First-principles data

We ran r²SCAN+D3(BJ) on La2AsTe [#123] and found that its D(E) averaged from about 0.2 eV below to about 0.2 eV above EF is 0.391 states/eV per atom and its avg. Fermi velocity vF is 6.827 10⁵ m/s.